Simulation summary

formula	space group	system	theory	remark	surface energy [J/m²]
Ir3Cu2(10-11) surface	No. 166	6.9 Å thick layer	r²SCAN	-	2.55
SrCu2In5(001) surface	No. 12	4.0 Å thick layer	BEEF-vdW	doubtful: it includes the strain energy of another functional's geometry	0.65
SrAc2S2H4	I4/mmm	(100) surface, 4.2 Å film	GGA-PBEsol	-	0.77
Co3PdNi2(101) surface	No. 123	4.9 Å thick layer	GGA-PBEsol	-	2.47
Ti2V2CN3(11-20) surface	No. 166	4.4 Å thick layer	DFT-LDA	doubtful: it includes the strain energy of another functional's geometry	3.26
FePt2Ni(100) surface	No. 119	7.4 Å thick layer	r²SCAN	-	2.22
Ni5Al3(100) surface	No. 55	4.9 Å thick layer	MEAM (force field)	-	1.80
Sc2Mn3Ge(10-10) surface	No. 194	8.5 Å thick layer	GGA-PBEsol	-	2.22
Rb2P2MnS6	P21/c	(010) surface, 6.1 Å film	HSE	-	0.11
HfPd5Cu2(100) surface	No. 139	6.0 Å thick layer	HSE	doubtful: it includes the strain energy of another functional's geometry	1.72
Y4IrAg3(110) surface	No. 123	9.9 Å thick layer	GGA-PBEsol	-	1.09
chromium monophosphide (CrP)	No. 109	(100) facet, 9.0 Å thick layer	PET-OMat-S (machine-learned potential)	-	2.28
HfTi2Al2(100) surface	No. 127	14.7 Å thick layer	r2SCAN+SOC	doubtful: it includes the strain energy of another functional's geometry	2.13
CaNi2In2	C2/m	(010) surface, 11.9 Å film	r2SCAN+rVV10	-	1.28
MoIr2Al(110) surface	No. 123	4.0 Å thick layer	HISS	doubtful: it includes the strain energy of another functional's geometry	3.15
CoAg2Cu3	P-3m1	(10-10) surface, 9.2 Å film	GGA-PBEsol	-	1.33